crystal	system	functional	remark	result
interstitial H in amorphous Ga-Zn oxide (Ga:Zn = 5:1)	174-atom sample no. 7	HSE06 + transition-state theory with r2SCAN prefactors	a learned potential made the glass; the activation energy is too high, to judge by measurements	log10 of the defect's diffusivity in cm²/s (at 100 °C, Fermi level at the conduction band minimum, with trapping at charge -1) -16.9; log10 of the defect's diffusivity in cm²/s (at 200 °C, Fermi level at the conduction band minimum, with trapping at charge -1) -13.6; log10 of the defect's diffusivity in cm²/s (at 300 °C, Fermi level at the conduction band minimum, with trapping at charge -1) -11.5; log10 of the defect's diffusivity in cm²/s (at 400 °C, Fermi level at the conduction band minimum, with trapping at charge -1) -10.0
interstitial hydrogen in amorphous InGaZnO4 quenched at 270 K/ps	sample #5, 168 atoms	HSE06 + transition-state theory with r2SCAN prefactors	a learned potential made the glass; the activation energy is too high, to judge by measurements; the highest saddle's energy is only estimated	log10 of the defect's diffusivity in cm²/s (charge +1, at 100 °C) -14.9; log10 of the defect's diffusivity in cm²/s (charge +1, at 200 °C) -12.1; log10 of the defect's diffusivity in cm²/s (charge +1, at 300 °C) -10.3; log10 of the defect's diffusivity in cm²/s (charge +1, at 400 °C) -9.0